DFT-PBE run on monoclinic Cd3ZnSe4 (space group P2_1, monoclinic) finished: hole eff. mass (directional harmonic avg.) = 0.215 m₀
DFT (r2SCAN) run on tetragonal HfGeO4 (space group P-42_1m, tetragonal) finished: hole eff. mass (directional harmonic avg.) = 1.991 m₀, modulus of rigidity (Hill average) = 122.8 GPa, Hill-averaged Young's modulus = 313.1 GPa, elastic tensor component C11 = 302.5 GPa, elastic tensor component C12 = 185.3 GPa
GLLB-SC run on alpha-cristobalite GeO2 (space group P41212) finished: hole eff. mass (directional harmonic avg.) = 3.208 m₀
GLLB-SC run on monoclinic Sc2GaAlO6 (space group Cm, monoclinic), under 7.5 GPa pressure (remark: doubtful) finished: hole eff. mass (directional harmonic avg.) = 7.777 m₀
DFT-PBE run on CaSnZr2O6 (space group P4/mmm) (remark: doubtful) finished: hole eff. mass (directional harmonic avg.) = 1.569 m₀
DFT-PBE run on tetragonal BaPbZr2O6 (space group P4/mmm, tetragonal) (remark: doubtful) finished: hole eff. mass (directional harmonic avg.) = 1.445 m₀
DFT-PBEsol run on SrTiO3 (space group P63/mmc), +2.4% biaxial strain in the (0001) plane (remark: doubtful) finished: hole eff. mass (directional harmonic avg.) = 1.397 m₀
SCAN run on tetragonal CrO (space group P4_2/mmc, tetragonal), +1.6% biaxial (001) strain at constant perpendicular cell length finished: hole eff. mass (directional harmonic avg.) = 1.391 m₀, largest local spin magnetic moment μ_spin = 3.383 μB, strain-induced change in total energy = 4.532 meV/atom, mean in-plane normal stress in the tension-positive convention = 4.323 GPa